thortveitite-type indium germanate [C2/m] by G0W0 with the Bethe-Salpeter equation (from r2SCAN) → theoretical E_g^opt (G0W0+BSE) 4.25 eV, G0W0-BSE energy of the first direct exciton 4.25 eV, theoretical electron–hole binding energy counted in the optical gap E_opt 0.28 eV; vs measured: band gap 4.43 eV
Ti5VC4 [C2/m], dilute limit of Al doping by DFT (r2SCAN) → ΔH_sol(Al on C site) 2.18 eV, enthalpy of solution of Al substituting for C at the solubility limit 3.29 eV, ΔV per Al-for-C substitution 8.7 Å3
CuBe4Al [F-43m] by DFT (r2SCAN) → magnetic moment per atom 0.00 μ_B/atom
Sc4Mg3Cu [P4/mmm] by DFT (r2SCAN) → modulus of rigidity 32 GPa, modulus of elasticity 81 GPa
CdIn2S4 [I-4], neutral S vacancy, S-rich by r2SCAN+rVV10 → E_form 2.28 eV
C15 HfFe2 [Fd-3m] by DFT (r2SCAN) → formation energy per atom -0.26 eV per atom
Pd2Pt3(1 0 5) slab [I4/mmm] by DFT (r2SCAN) → workfunction 5.49 eV
Hf44PtB90 [Cmmm] by DFT (PBEsol) → formation energy per atom -1.04 eV per atom
AgHg2InTe4 [I-42m] by DFT (r2SCAN) → magnetic moment per atom 0.00 μ_B/atom
Cd4ZnSe5 [R3m] by G₀W₀@r2SCAN (with r2SCAN's spin-orbit coupling added) → theoretical G0W0+SOC direct band gap 1.67 eV, smallest vertical gap minus band gap by single-shot GW including spin-orbit effects 0.00 eV
SrPd3In2(10-11) slab [P6/mmm] by r2SCAN+rVV10 → surface energy 1.32 J m⁻²
SrZrN2 [R-3m] by DFT (r2SCAN) (remark: no self-trapped carrier was found) → STH binding energy 0.00 eV